| compound | space group | system | theory | result | experimental value |
|---|---|---|---|---|---|
| Cs3RbEu4Mo8O32 | C2 | - | r2SCAN | ρ 5.04 g/cm³; E_compound − E_competing phases 1 meV per atom; atomization energy per atom 5.56 eV atom⁻¹ | - |
| Ga5 Ni1 | I4/mcm, #140 | - | PBEsol | ρ 7.23 g/cm³; E_compound − E_competing phases -4 meV per atom; electronic DOS g(E_F) 0.22 per eV per atom | - |
| Hg17 Mg18 Pb1 S36 | C2, #5 | - | r2SCAN | ρ 4.91 g/cm³; E_compound − E_competing phases 48 meV per atom; atomization energy per atom 2.98 eV atom⁻¹ | - |
| B1 Pt3 Sr1 Zn1 | P6/mmm, #191 | - | r2SCAN | ρ 12.67 g/cm³; E_compound − E_competing phases -42 meV per atom; atomization energy per atom 5.23 eV atom⁻¹; electronic DOS g(E_F) 0.28 per eV per atom | - |
| Al1 Mo4 V5 | C2/m, #12 | - | r2SCAN+rVV10 | ρ 7.77 g/cm³; E_compound − E_competing phases 69 meV per atom; atomization energy per atom 5.36 eV atom⁻¹; electronic DOS g(E_F) 0.90 per eV per atom | - |
| Cu8 Ir8 O48 Sb1 Sr15 | P1, #1 | - | r2SCAN+U | ρ 7.13 g/cm³; E_compound − E_competing phases 40 meV per atom | - |
| Mo1 O4 Zr1 | I4_1/amd, #141 | - | vdW-DF-cx | ρ 6.69 g/cm³; E_compound − E_competing phases 193 meV per atom | - |
| antifluorite Mg2Pb | - | - | r2SCAN | ρ 5.33 g/cm³; atomization energy per atom 2.25 eV atom⁻¹ | density = 5.1 g/cm³ (antifluorite) |
| Bi2 In3 O8 | C2/m, #12 | - | r2SCAN | ρ 7.81 g/cm³; E_compound − E_competing phases 101 meV per atom; atomization energy per atom 4.13 eV atom⁻¹; electronic DOS g(E_F) 0.33 per eV per atom | - |
| Au1 Li1 S1 | Fddd, #70 | - | r2SCAN+rVV10 | ρ 7.01 g/cm³; E_compound − E_competing phases -2 meV per atom; atomization energy per atom 3.63 eV atom⁻¹ | - |
| Cd1 K2 O4 Sn1 | P2/c, #13 | - | r2SCAN+rVV10 | ρ 5.38 g/cm³; E_compound − E_competing phases -39 meV per atom; atomization energy per atom 4.01 eV atom⁻¹ | - |
| As2 Cd2 O7 | C2/c, #15 | - | r2SCAN | ρ 5.36 g/cm³; E_compound − E_competing phases -2 meV per atom; atomization energy per atom 3.95 eV atom⁻¹ | - |
| Ba6 Ca7 | R-3m, #166 | - | r2SCAN | ρ 2.53 g/cm³; atomization energy per atom 2.07 eV atom⁻¹ | - |
| wurtzite TlAs | - | - | r2SCAN+rVV10 | ρ 7.67 g/cm³; E_compound − E_competing phases 124 meV per atom; atomization energy per atom 2.61 eV atom⁻¹; electronic DOS g(E_F) 0.02 per eV per atom | - |
| Mn1 Nb1 Si1 | P-62m, #189 | - | r2SCAN | ρ 6.78 g/cm³; E_compound − E_competing phases 11 meV per atom; atomization energy per atom 5.38 eV atom⁻¹; electronic DOS g(E_F) 0.56 per eV per atom | - |
| monazite-type LaAsO4 | P21/c | - | r2SCAN | ρ 5.53 g/cm³; E_compound − E_competing phases -186 meV per atom; atomization energy per atom 5.64 eV atom⁻¹ | - |
| AgAl3As2Te2 | P-4m2 | - | r2SCAN | ρ 4.64 g/cm³; E_compound − E_competing phases 34 meV per atom; atomization energy per atom 3.49 eV atom⁻¹ | - |
| Ce1 Mg3 Pt2 | Pmc2_1, #26 | - | r2SCAN | ρ 8.10 g/cm³; E_compound − E_competing phases 18 meV per atom; atomization energy per atom 4.23 eV atom⁻¹; electronic DOS g(E_F) 0.76 per eV per atom | - |
| Ca6Pd5 | Immm | - | r2SCAN | ρ 4.96 g/cm³; E_compound − E_competing phases 27 meV per atom; atomization energy per atom 3.63 eV atom⁻¹; electronic DOS g(E_F) 0.36 per eV per atom | - |
| As1 Sc2 Te1 | R-3m, #166 | - | r2SCAN+rVV10 | ρ 5.35 g/cm³; E_compound − E_competing phases 39 meV per atom; atomization energy per atom 5.01 eV atom⁻¹; electronic DOS g(E_F) 0.46 per eV per atom | - |
| O16 Ru1 Sn7 | C2, #5 | - | r2SCANh | ρ 7.09 g/cm³; E_compound − E_competing phases 42 meV per atom | - |
| CuV2O6 | P-1 | - | r2SCAN | ρ 3.93 g/cm³; E_compound − E_competing phases -6 meV per atom; atomization energy per atom 5.49 eV atom⁻¹ | - |
| half-Heusler MgNiSb | F-43m | - | r2SCAN+rVV10 | ρ 6.26 g/cm³; E_compound − E_competing phases -49 meV per atom; atomization energy per atom 3.61 eV atom⁻¹; electronic DOS g(E_F) 0.47 per eV per atom | - |
| Sb16 Si7 V1 Zn8 | I-4, #82 | spin polarisation off | HSEsol | ρ 5.26 g/cm³ | - |